Ag8Al in I4/mmm was studied in GGA-PBEsol, where its formation enthalpy equals -0.05 eV atom⁻¹. Within r²SCAN, neutral P on the As site (next to 1 Al and 3 Ga) in trigonal Ga$_2$AlP$_2$As in P3m1 (36-atom supercell) is found to have a calculated largest eigenvalue gap in the neighborhood of the Fermi level of 1.753 eV and a calculated HOMO-LUMO energy gap ΔE$_{HL}$ of 1.753 eV. A neutral Mg monovacancy (next to 10 Mg and 2 Si) in hexagonal Mg$_{14}$ZnSi in P$\bar{6}$m2 (32-atom supercell, referenced to the pure elements) was studied in HSE (remark: doubtful: it includes the strain energy of another functional's geometry), where its defect formation enthalpy ΔH$_f$ equals 0.59 eV. Within HSE, tetragonal Ni$_5$AuCo$_2$ in I4/mmm is found to have a calculated energy band gap of 0.00 eV. Within GGA-PBEsol, the (110) surface of YTaO4 in Pmn21 (9.7 Å film) (remark: doubtful: the cells may differ in a second way, such as a distortion that only some of them made, so their differences needn't come from the stated change) is found to have an electron affinity χ of 2.69 eV. Within HSE, the rhombohedral Ti$_2$V$_2$C$_3$N (11$\bar{2}$0) surface in R$\bar{3}$m (4.4-Å-thick slab) is found to have a calculated energy band gap of 0.00 eV. Neutral interstitial Cl in haydeeite (MgH$_6$Cu$_3$O$_6$Cl$_2$) (36-atom supercell, referenced to the pure elements) was studied in GGA-PBEsol, where its defect formation enthalpy ΔH$_f$ equals 0.34 eV. the rhombohedral Be$_6$NiZn (11$\bar{2}$0) surface in R$\bar{3}$m (7.3-Å-thick slab) was studied in HSE, where its average DOS within approximately ±0.2 eV of the Fermi level equals 0.208 states/eV per atom. orthorhombic CoNi$_3$B$_2$ in Fmm2 was studied in r²SCAN, where its average DOS within approximately ±0.4 eV of the Fermi level equals 0.674 states/eV per atom, its spin polarization around the Fermi energy equals -26.71 % and its maximum spin magnetic moment on a single atom equals 1.235 Bohr magnetons. Neutral Pd on the Ni site in trigonal CoPdNiSi$_6$ in P3m1 (36-atom supercell, referenced to the pure elements) was studied in SevenNet-l3i5 (machine-learned potential), where its defect formation enthalpy ΔH$_f$ equals 0.67 eV. Within GGA-PBEsol, Hf substituting for V (site 2 of 4) in ZrNb3V8 in P3m1 (1 in 24) is found to have a ΔE$_{sub}$ of 0.80 eV. A neutral Se vacancy in Y6Te3Se2 in C2/m (33-atom cell, from the pure elements) was studied in PET-OMat-S (machine-learned potential), where its defect formation enthalpy ΔH$_f$ equals 4.19 eV. Within PET-OMAD-S (machine-learned potential), the (100) surface of W2P3 in C2/m (10.4 Å film) is found to have a surface energy of 1.15 J/m². tetragonal Mg$_2$ZrO$_4$ in I4$_1$/amd was studied in r2SCAN0, where its calculated largest eigenvalue gap in the neighborhood of the Fermi level equals 7.344 eV and its calculated HOMO-LUMO energy gap ΔE$_{HL}$ equals 7.344 eV. Within HSE, the triclinic CaSn$_2$S$_5$ (010) surface in P$\bar{1}$ (12.8-Å-thick slab) is found to have a calculated energy band gap of 1.79 eV. Within r2SCAN+SOC, the orthorhombic In$_4$AlPSb$_4$ (100) surface in Imm2 (6.7-Å-thick slab) is found to have an electron affinity χ of 4.42 eV. the hexagonal TiCoSn (10$\bar{1}$0) surface in P6$_3$/mmc (11.4-Å-thick slab) was studied in r2SCAN-L, where its average DOS within approximately ±0.2 eV of the Fermi level equals 1.129 states/eV per atom. the tetragonal NbNi$_2$Si$_2$ (100) surface in I4/mmm (5.4-Å-thick slab) was studied in GGA-PBEsol, where its surface energy equals 2.59 J/m². Within r²SCAN, the (11-20) surface of O3-NaTiS2 in R-3m (10.4 Å film) is found to have a surface energy of 0.61 J/m². Within HSE06+D3, rhombohedral Hf$_3$S$_3$Se$_2$Te in R3 is found to have a calculated energy band gap of 1.04 eV. Within MS0, a neutral Na monovacancy in tetragonal CsNaSe in P4/nmm (24-atom supercell) is found to have a total spin magnetic moment of the cell of 0.999 Bohr magnetons and a maximum spin magnetic moment on a single atom of 0.133 Bohr magnetons. rhombohedral Ca$_2$BiSb in R3m was studied in GGA-PBEsol, where its average DOS within approximately ±0.4 eV of the Fermi level equals 0.264 states/eV per atom. the trigonal HfTi$_3$As$_2$P$_2$ (11$\bar{2}$0) surface in P3m1 (5.3-Å-thick slab) was studied in r²SCAN, where its workfunction equals 4.32 eV. Within r²SCAN, monoclinic HfSn$_3$O$_8$ in P2 is found to have a unit-cell edge length a of 4.800 Å, a b-axis lattice constant of 5.733 Å and a unit cell dimension c of 5.224 Å.